r²SCAN run on Pb4TiO6 (lead titanium oxide) (space group Cc, #9) finished: maximum thickness-shear electromechanical coupling coefficient k² = 7.3 %, maximum effective transverse piezoelectric coefficient e_31,f = 0.63 C/m², max. energy harvesting FoM = 1.6 GPa
r2SCAN+rVV10 and r2SCAN run on Hg2Cd2ZnTe5 (mercury cadmium zinc telluride) (space group I-4m2, #119) finished: maximum thickness-shear electromechanical coupling coefficient k² = 0.2 %, maximum effective transverse piezoelectric coefficient e_31,f = 0.07 C/m², max. energy harvesting FoM = 0 GPa
r2SCAN+rVV10 and r2SCAN run on BaSe3 (barium triselenide) (space group P-42_1m, #113) finished: maximum thickness-shear electromechanical coupling coefficient k² = 1.2 %, maximum effective transverse piezoelectric coefficient e_31,f = 0.26 C/m², max. energy harvesting FoM = 0.6 GPa
r²SCAN run on Pr4NS3Cl3 (space group P6_3mc, #186) finished: maximum thickness-shear electromechanical coupling coefficient k² = 0.5 %, maximum effective transverse piezoelectric coefficient e_31,f = 0.16 C/m², max. energy harvesting FoM = 0.21 GPa
r2SCAN+U and HSE06 run on Sr2CoGe2O7 (space group P-42_1m, #113) finished: maximum thickness-shear electromechanical coupling coefficient k² = 0.6 %, maximum effective transverse piezoelectric coefficient e_31,f = 0.15 C/m², max. energy harvesting FoM = 0.3 GPa
r²SCAN run on AgAuF6 (silver gold fluoride) (space group P312, #149) finished: maximum thickness-shear electromechanical coupling coefficient k² = 2.3 %, maximum effective transverse piezoelectric coefficient e_31,f = 0.25 C/m², max. energy harvesting FoM = 0.69 GPa
r²SCAN run on BaTaAsO6 (space group P312, #149) finished: maximum thickness-shear electromechanical coupling coefficient k² = 0.8 %, maximum effective transverse piezoelectric coefficient e_31,f = 0.33 C/m², max. energy harvesting FoM = 0.84 GPa
r²SCAN run on Ba3Ta6Si4O26 (space group P-62m) finished: maximum thickness-shear electromechanical coupling coefficient k² = 2.0 %, maximum effective transverse piezoelectric coefficient e_31,f = 0.76 C/m², max. energy harvesting FoM = 3.2 GPa
r2SCAN+rVV10 and r2SCAN run on SeS (selenium monosulfide) (space group C2, #5) finished: maximum thickness-shear electromechanical coupling coefficient k² = 7.5 %, maximum effective transverse piezoelectric coefficient e_31,f = 0.20 C/m², max. energy harvesting FoM = 0.69 GPa
r²SCAN run on Cu2ZnGeTeS3 (space group Cm, #8) finished: maximum thickness-shear electromechanical coupling coefficient k² = 0.1 %, maximum effective transverse piezoelectric coefficient e_31,f = 0.07 C/m², max. energy harvesting FoM = 0.1 GPa
r²SCAN run on chalcopyrite BeGeN2 finished: maximum thickness-shear electromechanical coupling coefficient k² = 0.1 %, maximum effective transverse piezoelectric coefficient e_31,f = 0.11 C/m², max. energy harvesting FoM = 0.1 GPa
r2SCAN+rVV10 and r2SCAN run on Cd4Te3S (space group Pmm2, #25) finished: maximum thickness-shear electromechanical coupling coefficient k² = 1.1 %, maximum effective transverse piezoelectric coefficient e_31,f = 0.16 C/m², max. energy harvesting FoM = 0.3 GPa
r²SCAN run on TiPtSi (space group F-43m) finished: maximum thickness-shear electromechanical coupling coefficient k² = 0.5 %, maximum effective transverse piezoelectric coefficient e_31,f = 0.30 C/m², max. energy harvesting FoM = 0.48 GPa
r²SCAN run on Cd2GeSiP4 (space group I-4, #82) finished: maximum thickness-shear electromechanical coupling coefficient k² = 0.4 %, maximum effective transverse piezoelectric coefficient e_31,f = 0.17 C/m², max. energy harvesting FoM = 0.2 GPa
PBEsol+U run on RhF4 (space group Fdd2) finished: maximum thickness-shear electromechanical coupling coefficient k² = 2.2 %, maximum effective transverse piezoelectric coefficient e_31,f = 0.12 C/m², max. energy harvesting FoM = 0.36 GPa
r2SCAN+U and HSE06 run on NiCoV4O12 (nickel cobalt vanadium oxide) (space group P1, #1) finished: maximum thickness-shear electromechanical coupling coefficient k² = 0.1 %, maximum effective transverse piezoelectric coefficient e_31,f = 0.10 C/m², max. energy harvesting FoM = 0.14 GPa